Simulation summary

Compound, Case, Functional, Remark, C_Q (e²qQ/h) of ¹¹⁵In [MHz], Electric field gradient asymmetry parameter
InGaZnO4 in the amorphous phase, "In atom (with a share of the trapped electrons; neighbours O at 2.18, 2.19, 2.22, 2.25 and 2.48 Å; nearest metal In at 2.94 Å; 2.75 Å from the defect) at interstitial H (charge -1; as a hydroxyl; nearest metals Zn at 2.3 Å, Ga at 2.4 Å, Zn at 2.6 Å, Ga at 2.7 Å and Zn at 2.7 Å)", r2SCAN, "such values missed their lab check, which had only other elements; a learned potential made the glass; the structure isn't a minimum in HSE06; it may ionize in a larger cell; metals trap two of the electrons, and in HSE06 such forms are almost never as stable as charge +1; includes a lasting rearrangement of the glass", 169, 0.53